gas-phase reaction RuH2(PF3)4 → Ru(PF3)4 + H2
functional: ωB97M(2)//PBE0-D3(BJ)
remark: not checked against measurements
heat of reaction at 298 K (ΔH, negative if exothermic): 164.1 kJ/mol

pristine Pt(111), tricarbonyl(trimethylenemethane)ruthenium adsorbed on a full inhibitor layer of acetylacetone (enol) (bound by Hacac → C5H7O2* + ½ H2; 2.4 per nm²), in-plane cell area 1.67 nm²
functional: transition-state theory on rev-vdW-DF2//r2SCAN+rVV10
remark: not checked against measurements; with estimated vibrations
log10[k_des,mol (s⁻¹)] at 150 °C: 12.1